DFT results

B6NP5 [Pmm2] (+1.5% biaxial strain in the (001) plane) was studied in GFN1-xTB (tight binding), where its calculated E_g^dir equals 1.637 eV.
Within PBEsol+SOC, tetragonal NpS₂ [No. 129] is found to have a D(E) averaged from about 0.2 eV below to about 0.2 eV above E_F of 1.754 states/eV per atom, a largest local spin magnetic moment μ_spin of 3.104 μB and a largest magnitude of the atomic orbital moment μ_L of 2.696 μB.
tetragonal La₂Pt₄InCd₃ [No. 115] was studied in DFT (PBEsol), where its reflectivity R(λ = 589 nm) equals 56.55 %, its n(589 nm) equals 1.938, its Im(ñ) at 589 nm equals 3.034, its n(193 nm) equals 1.202 and its Im(ñ) at 193 nm equals 1.659.
rhombohedral RbK₂Cu₃Sb₂ [No. 166] (in the unit cell of RbK₂Cu₃As₂) was studied in mBJ, where its calculated E_g^dir equals 1.460 eV.
Within r2SCAN meta-GGA, rhombohedral Sc₂CrCo₃ [No. 166] is found to have an elastic stiffness constant C33 of 313.4 GPa, an elastic stiffness constant C44 of 44.62 GPa, a Hill-averaged Poisson ratio of 0.318, a longitudinal wave velocity of the polycrystalline aggregate of 6.360 km s⁻¹, a polycrystalline transverse sound velocity of 3.285 km s⁻¹ and a Debye temperature (elastic) of 461.2 K.
trigonal NaAlW₂O₈ (sodium aluminum tungstate) [No. 164] was studied in PBEsol0, where its calculated E_g^dir equals 7.013 eV and its 50th-percentile optical transition energy equals 11.01 eV.
tetragonal NbW₄Mo₅ [No. 123] ([001] axis strained uniaxially by +2%) was studied in r2SCAN meta-GGA, where its average volume per atom equals 16.2 Å^3/atom.
cubic Co₃Si [No. 221] was studied in SCAN, where its enthalpy of formation equals -0.23 eV per atom.
tetragonal Mg₆LaSc [No. 123] was studied in PET-OMAD-S (machine-learned potential), where its elastic stiffness constant C44 equals 34.61 GPa, its Hill-averaged Poisson ratio equals 0.275, its longitudinal wave velocity of the polycrystalline aggregate equals 4.746 km s⁻¹, its polycrystalline transverse sound velocity equals 2.645 km s⁻¹ and its Debye temperature (elastic) equals 303.5 K.
In experiments on unstrained Mg3P2 (Ia-3), the density is 2.055 g/cm³. Within HSE06 hybrid DFT, monoclinic Mg₃P₂ (magnesium phosphide) [No. 12] (biaxial ε_∥ = -1.6%, (001) plane) is found to have an a-axis length of 15.46 angstrom, a cell parameter along the b axis of 3.923 angstrom, a unit-cell parameter c of 9.738 angstrom, a mass density of 2.310 g cm⁻³, an average nearest-neighbor distance of 2.514 angstrom and a d_min(Mg–first shell) of 2.437 angstrom.
Within r2SCAN meta-GGA, cubic W (tungsten) [No. 227] is found to have a D(E) averaged from about 0.2 eV below to about 0.2 eV above E_F of 1.377 states/eV per atom.
tetragonal Pb₂SnSTe₂ [No. 139] (at a pressure of 1.5 GPa) was studied in HSE06 hybrid DFT, where its relative volume variation equals -3.093 %.